Calculated properties

Within rev-vdW-DF2, the reaction CCHC* → CHC* + C* on Ru(0001) precovered with 3.9 CN per nm² (1.02 nm² cell) (remark: this method missed its lab check on clean surfaces' barriers) is found to have an E_a of the reverse step, with the products adsorbed apart as the reference of 0.91 eV and a ΔE_TS relative to the clean surface (gas-phase reference for both) of 0.73 eV.
the decomposition of adsorbed Si2H6 to adsorbed SiH3SiH2 and adsorbed H on silicon-terminated C54 TiSi2(111) with 8.8 preadsorbed bromine atoms per square nanometer (slab cell with a surface area of 1.36 nm²) was studied in optB88-vdW//rev-vdW-DF2 (remark: the same calculation in rev-vdW-DF2 missed its lab check on clean surfaces' barriers; the surface itself rearranges; the layer rearranges into a higher form than its reference, and a lower one may exist; an adsorbed state may be short-lived; the layer has a lower arrangement that the search missed; the search may have missed a lower arrangement of the layer; may include a further rebuilding of the surface; the layer is metastable), where its E_a of the reverse step, with the products adsorbed apart as the reference equals 1.21 eV.
the elementary step MoF5* + B* ⟶ MoF4* + BF* on B-precovered Mo(110) at 23.2 B per nm² (slab cell with a surface area of 1.12 nm²) was studied in optB88-vdW//rev-vdW-DF2 (remark: the same calculation in rev-vdW-DF2 missed its lab check on clean surfaces' barriers; an adsorbed state may be short-lived; a ligand has nearly left the adsorbed molecule; the barrier may be too high, as the path starts above the reactants' lowest state; only an estimate, as no saddle converged), where its E_a of the reverse step, with the products adsorbed apart as the reference equals 2.57 eV.
the reaction (Cp)* → cyclo[CCHCHCHCH]* + H* on Al/Ni-terminated NiAl(110) precovered with 12.8 Al per nm² (slab cell with a surface area of 0.94 nm²) was studied in r2SCAN+rVV10//rev-vdW-DF2 (remark: the same calculation in rev-vdW-DF2 missed its lab check on clean surfaces' barriers), where its E_a of the reverse step, with the products adsorbed apart as the reference equals 1.27 eV and its ΔE_TS relative to the clean surface (gas-phase reference for both) equals 0.62 eV.
Within rev-vdW-DF2, the reaction SiCl2SiCl3* → SiCl3* + SiCl2* on Si-terminated tetragonal MoSi2(112) precovered with 7.3 N per nm² (slab cell with a surface area of 1.24 nm²) (remark: this method missed its lab check on clean surfaces' barriers; the surface itself rearranges; the layer rearranges into a lower form than its reference; the layer has a lower arrangement that the search missed; may include a further rebuilding of the surface; a lower path, on which other bonds change too, may exist) is found to have an E_a of the reverse step, with the products adsorbed apart as the reference of 1.47 eV.
the reaction CH3* → CH2* + H* on Ir(111) precovered with 7.8 CH3 per nm² (1.03 nm² cell) was studied in RPBE//rev-vdW-DF2 (remark: the layer rearranges into a higher form than its reference, and a lower one may exist; an adsorbed state may be short-lived), where its E_a of the reverse step, with the products adsorbed apart as the reference equals 0.22 eV.
Within r2SCAN+rVV10//rev-vdW-DF2, O2* dissociation to 2 O* on Rh(211) pre-covered with 16.9 O atoms/nm² (slab cell with a surface area of 1.07 nm²) (remark: the same calculation in rev-vdW-DF2 missed its lab check on clean surfaces' barriers; the surface itself rearranges; an adsorbed state may be short-lived; the layer has a lower arrangement that the search missed; the energy of spin polarization is rev-vdW-DF2's; may include a further rebuilding of the surface; the layer is metastable; the products may have a lower form, or attract; the slab's lower magnetic state isn't used) is found to have an E_a of the reverse step, with the products adsorbed apart as the reference of 0.71 eV.
the reaction SiCl* + H* → HCl* + Si* on Co/Si-terminated CoSi(100) precovered with 16.2 Si per nm² (slab cell with a surface area of 1.17 nm²) was studied in RPBE//rev-vdW-DF2 (remark: the surface itself rearranges; the layer rearranges into a lower form than its reference; the barrier may be far too high, as the path may not begin at the reactant's lowest pose; the layer is metastable), where its E_a of the reverse step, with the products adsorbed apart as the reference equals 0.98 eV.